Calculated properties

Formula & Case & Functional & Remark & Result \\
\hline
gaseous Co(PF3)3 & name: tris(trifluorophosphine)cobalt & binary-encounter-Bethe (BEB) theory on G0W0 levels//ωB97X-D3(BJ) & not checked against measurements & Maxwellian EII rate coefficient at kT_e = 2 eV 3.8e-16 m³/s; Maxwellian EII rate coefficient at kT_e = 3 eV 2.7e-15 m³/s; Maxwellian EII rate coefficient at kT_e = 5 eV 1.7e-14 m³/s; Maxwellian EII rate coefficient at kT_e = 10 eV 1.1e-13 m³/s \\
gaseous AlOCl & name: chlorooxoaluminium & binary-encounter-Bethe (BEB) theory on G0W0 levels//ωB97X-D3(BJ) & not checked against measurements & Maxwellian EII rate coefficient at kT_e = 2 eV 1.9e-16 m³/s; Maxwellian EII rate coefficient at kT_e = 3 eV 1.7e-15 m³/s; Maxwellian EII rate coefficient at kT_e = 5 eV 1.1e-14 m³/s; Maxwellian EII rate coefficient at kT_e = 10 eV 5.7e-14 m³/s \\
gaseous SnCl4(py) & name: tetrachloro(pyridine)tin & binary-encounter-Bethe (BEB) theory on Hartree-Fock orbitals with an ωB97M-V threshold & not checked against measurements & Maxwellian EII rate coefficient at kT_e = 2 eV 4.9e-16 m³/s; Maxwellian EII rate coefficient at kT_e = 3 eV 4.6e-15 m³/s \\
gaseous RuCl3 & name: ruthenium trichloride & binary-encounter-Bethe (BEB) theory on Hartree-Fock orbitals with an ωB97M-V threshold & not checked against measurements & Maxwellian EII rate coefficient at kT_e = 2 eV 1.8e-16 m³/s; Maxwellian EII rate coefficient at kT_e = 3 eV 1.9e-15 m³/s \\
gaseous COS & name: carbonyl sulfide & binary-encounter-Bethe (BEB) theory on G0W0 levels//ωB97X-D3(BJ) & not checked against measurements & Maxwellian EII rate coefficient at kT_e = 2 eV 1.1e-16 m³/s; Maxwellian EII rate coefficient at kT_e = 3 eV 1e-15 m³/s; Maxwellian EII rate coefficient at kT_e = 5 eV 7.2e-15 m³/s; Maxwellian EII rate coefficient at kT_e = 10 eV 4e-14 m³/s \\
gaseous AsClBr & name: bromochloroarsenic & binary-encounter-Bethe (BEB) theory on G0W0 levels//ωB97X-D3(BJ) & not checked against measurements & Maxwellian EII rate coefficient at kT_e = 2 eV 4.3e-16 m³/s; Maxwellian EII rate coefficient at kT_e = 3 eV 3.3e-15 m³/s; Maxwellian EII rate coefficient at kT_e = 5 eV 2e-14 m³/s; Maxwellian EII rate coefficient at kT_e = 10 eV 9.5e-14 m³/s \\
gaseous NbCl2 & name: niobium dichloride & binary-encounter-Bethe (BEB) theory on G0W0 levels//ωB97X-D3(BJ) & not checked against measurements & Maxwellian EII rate coefficient at kT_e = 2 eV 5.4e-16 m³/s; Maxwellian EII rate coefficient at kT_e = 3 eV 3.8e-15 m³/s; Maxwellian EII rate coefficient at kT_e = 5 eV 2.2e-14 m³/s; Maxwellian EII rate coefficient at kT_e = 10 eV 1e-13 m³/s \\
gaseous TaOI & name: iodooxotantalum & binary-encounter-Bethe (BEB) theory on G0W0 levels//ωB97X-D3(BJ) & not checked against measurements; a ground state's spin is unsure & Maxwellian EII rate coefficient at kT_e = 2 eV 8e-16 m³/s; Maxwellian EII rate coefficient at kT_e = 3 eV 5.1e-15 m³/s; Maxwellian EII rate coefficient at kT_e = 5 eV 2.7e-14 m³/s; Maxwellian EII rate coefficient at kT_e = 10 eV 1.1e-13 m³/s \\
gaseous OsO2F & name: fluorodioxoosmium & binary-encounter-Bethe (BEB) theory on G0W0 levels//ωB97X-D3(BJ) & not checked against measurements & Maxwellian EII rate coefficient at kT_e = 2 eV 1.1e-16 m³/s; Maxwellian EII rate coefficient at kT_e = 3 eV 1.1e-15 m³/s; Maxwellian EII rate coefficient at kT_e = 5 eV 8.2e-15 m³/s; Maxwellian EII rate coefficient at kT_e = 10 eV 4.9e-14 m³/s \\
gaseous Y(SH)3 & name: tris(sulfanyl)yttrium & binary-encounter-Bethe (BEB) theory on G0W0 levels//ωB97X-D3(BJ) & not checked against measurements & Maxwellian EII rate coefficient at kT_e = 2 eV 8.2e-16 m³/s; Maxwellian EII rate coefficient at kT_e = 3 eV 6.1e-15 m³/s; Maxwellian EII rate coefficient at kT_e = 5 eV 3.5e-14 m³/s; Maxwellian EII rate coefficient at kT_e = 10 eV 1.5e-13 m³/s \\
gaseous MoSF4 & name: tetrafluorosulfidomolybdenum & binary-encounter-Bethe (BEB) theory on G0W0 levels//ωB97X-D3(BJ) & not checked against measurements & Maxwellian EII rate coefficient at kT_e = 2 eV 8.4e-17 m³/s; Maxwellian EII rate coefficient at kT_e = 3 eV 1e-15 m³/s; Maxwellian EII rate coefficient at kT_e = 5 eV 9.2e-15 m³/s; Maxwellian EII rate coefficient at kT_e = 10 eV 6.1e-14 m³/s \\
gaseous CdCl2 & name: cadmium dichloride & binary-encounter-Bethe (BEB) theory on G0W0 levels//ωB97X-D3(BJ) & not checked against measurements & Maxwellian EII rate coefficient at kT_e = 2 eV 2.1e-16 m³/s; Maxwellian EII rate coefficient at kT_e = 3 eV 2e-15 m³/s; Maxwellian EII rate coefficient at kT_e = 5 eV 1.4e-14 m³/s; Maxwellian EII rate coefficient at kT_e = 10 eV 7.7e-14 m³/s \\
gaseous SiH2Et2 & name: diethylsilane & binary-encounter-Bethe (BEB) theory on G0W0 levels//ωB97X-D3(BJ) & not checked against measurements & Maxwellian EII rate coefficient at kT_e = 2 eV 2.9e-16 m³/s; Maxwellian EII rate coefficient at kT_e = 3 eV 2.8e-15 m³/s; Maxwellian EII rate coefficient at kT_e = 5 eV 2.1e-14 m³/s; Maxwellian EII rate coefficient at kT_e = 10 eV 1.1e-13 m³/s \\
gaseous Rh(NMe2)3 & name: tris(dimethylamido)rhodium & binary-encounter-Bethe (BEB) theory on G0W0 levels//ωB97X-D3(BJ) & not checked against measurements & Maxwellian EII rate coefficient at kT_e = 2 eV 2.3e-15 m³/s; Maxwellian EII rate coefficient at kT_e = 3 eV 1.3e-14 m³/s; Maxwellian EII rate coefficient at kT_e = 5 eV 6.2e-14 m³/s; Maxwellian EII rate coefficient at kT_e = 10 eV 2.7e-13 m³/s \\
gaseous BeCl2 & name: beryllium dichloride & binary-encounter-Bethe (BEB) theory on G0W0 levels//ωB97X-D3(BJ) & not checked against measurements & Maxwellian EII rate coefficient at kT_e = 2 eV 1.1e-16 m³/s; Maxwellian EII rate coefficient at kT_e = 3 eV 1.3e-15 m³/s; Maxwellian EII rate coefficient at kT_e = 5 eV 1e-14 m³/s; Maxwellian EII rate coefficient at kT_e = 10 eV 5.7e-14 m³/s \\
gaseous N2 & name: nitrogen & binary-encounter-Bethe (BEB) theory on G0W0 levels//ωB97X-D3(BJ) & not checked against measurements & Maxwellian EII rate coefficient at kT_e = 2 eV 5e-18 m³/s; Maxwellian EII rate coefficient at kT_e = 3 eV 1e-16 m³/s; Maxwellian EII rate coefficient at kT_e = 5 eV 1.4e-15 m³/s; Maxwellian EII rate coefficient at kT_e = 10 eV 1.2e-14 m³/s \\